First-principles data

* La2Zr2O7 (C2/m): r2SCAN shifted to the HSE06 gap refractive index along c* at a wavelength of 589 nm 1.87, b-axis refractive index at 589 nm 1.89, index of refraction along a at a wavelength of 589 nm 1.90
* C12H10Na2O6P2 (C2/c, monoclinic): r2SCAN+rVV10 shifted to the HSE06 gap b-axis refractive index at 589 nm 1.65, index of refraction at 589 nm for light polarized 26° from the c-axis 1.79, refractive index at 589 nm in a direction 36° from the a axis 2.11
* BiVO4 (C2/c): r2SCAN shifted to the HSE06 gap refractive index at 589 nm in a direction 20° from the a axis 2.09, b-axis refractive index at 589 nm 2.26, index of refraction at 589 nm for light polarized 38° from the c-axis 2.29 [lab value: refractive index = 2.41 (at 671 nm, least principal value)]
* BaSrIn2Cl6 (R3, rhombohedral): r2SCAN+rVV10 shifted to the HSE06 gap n(E ⊥ c) at 589 nm 1.97, refractive index nc at 589 nm 2.01
* Ba3WO6 (P21/c): r2SCAN shifted to the HSE06 gap index of refraction at 589 nm for light polarized 46° from the c-axis 2.07, b-axis refractive index at 589 nm 2.09, refractive index at 589 nm in a direction 11° from the a axis 2.09
* NiRhNbO6 (P42nm, tetragonal): r2SCAN+U shifted to the HSE06 gap n(E ⊥ c) at 589 nm 2.60, refractive index nc at 589 nm 3.15
* CaSnSe3 (R-3, rhombohedral): r2SCAN+rVV10 shifted to the HSE06 gap n(E ⊥ c) at 589 nm 3.53, refractive index nc at 589 nm 3.59
* Ba2YInS5 (Cmc21, orthorhombic): r2SCAN+rVV10 shifted to the HSE06 gap index of refraction along a at a wavelength of 589 nm 2.45, b-axis refractive index at 589 nm 2.41, refractive index nc at 589 nm 2.44